DFT results

Calculations on monoclinic Bi4Te4SeS (space group P2/m) with r2SCAN+D3(BJ) yield an average electron effective mass of 0.11 m0.
Calculations on orthorhombic Ni4Fe5Mn (space group Pmmm) with HSE06 yield a density of states within about 0.4 eV of the Fermi energy of 0.316 states/eV per atom, a spin polarization near the Fermi level of -37.42 % and a largest single-site spin moment (m_max) of 3.835 Bohr magnetons.
Calculations on a neutral vacant Ca site in tetragonal Al4Pd4Ca3 (space group I-42m) (33-atom cell, from the pure elements) with PET-OMAD-S (machine-learned potential) yield a defect formation enthalpy ΔH_f of 2.68 eV.
With SevenNet-0 (machine-learned potential), we obtain for Sr2Al2O5 (space group Ima2) a volume per atom of 12.8 Å³/atom.